{"compound": "Ti3Si", "space_group": "Fm-3m", "method": "DFT (r2SCAN)", "volume [Å³ per atom]": 15.5}
{"compound": "NaLi3ZrSe2S2", "space_group": "Cmm2", "method": "DFT (PBEsol)", "transverse speed of sound in a polycrystal [km/s]": 1.744, "elastic Debye temperature [K]": 197.6}
{"compound": "MnTe", "space_group": "F-43m", "method": "WC", "net moment [μB per atom]": 2.42}
{"compound": "CoAg2Cu2", "space_group": "I4/mmm", "method": "DFT (r2SCAN)", "remark": "without LO-TO splitting", "top optical phonon [cm⁻¹]": 244}
{"compound": "BaCa2Cu2Si2", "space_group": "R-3m", "system": "constrained to the BaCa2Cu2Ga2 lattice", "method": "DFT (r2SCAN)", "density of states within about 0.2 eV of the Fermi level [states/eV per atom]": 0.483}
{"compound": "Ca2HfO4", "space_group": "I4/mmm", "method": "MACE-MPA-0 (machine-learned potential)", "lowest optical phonon at the zone centre (negative if imaginary) [cm⁻¹]": -122.8}
{"compound": "Sr2MnO3", "space_group": "C2/c", "system": "(001) in-plane biaxial strain of +2%, no out-of-plane cell relaxation", "method": "DFT (PBEsol)", "remark": "not the ground state", "net moment [μB per atom]": 0.83}
{"compound": "TaP", "space_group": "I41md", "system": "ε_biax = -3% in the (100) plane", "method": "MACE-MPA-0 (machine-learned potential)", "energy relative to the unstrained cell [meV/atom]": 36.59, "mean in-plane stress, positive in tension [GPa]": -13.12}
{"compound": "Ti2ZrSe2Te4", "space_group": "P3m1", "system": "+1.6% biaxial strain in the (0001) plane, other dimensions held", "method": "r²SCAN+rVV10", "mean distance to the nearest neighbour [Å]": 2.783, "shortest distance from Ti to its first shell of neighbours [Å]": 2.661, "longest distance from Ti to its first shell of neighbours [Å]": 2.803}
{"compound": "Mn5Fe2Pd7", "space_group": "P4/mmm", "system": "constrained to the Mn5Fe2Ni7 lattice", "method": "DFT (PBEsol)", "mean distance to the nearest neighbour [Å]": 2.466, "mean distance from the Pd site to its first shell of neighbours [Å]": 2.623}
{"compound": "InYAl2N4", "space_group": "P3m1", "method": "DFT (PBEsol)", "static permittivity": 11.8}
{"compound": "Ruddlesden-Popper Sr2HfO4", "space_group": "I4/mmm", "method": "DFT (PBEsol)", "computed smallest direct gap [eV]": 3.726}